r2SCAN run on In-Ga-Zn oxide (amorphous, 5:1:3 metal atomic ratio), O atom (bonded to 2 In and 2 Zn; 3.46 Å from the defect) at an O vacancy (charge 0; the missing O was bonded to 2 In and 2 Zn; nearest metals Zn at 1.7 Å, Zn at 1.8 Å, In at 2.4 Å, In at 2.7 Å and Zn at 2.7 Å) (remark: such values missed their lab check; a learned potential made the glass; the sign means little, as η is near 1) finished: nuclear quadrupole coupling constant C_Q of ¹⁷O = 1.44 MHz, η (EFG) = 0.99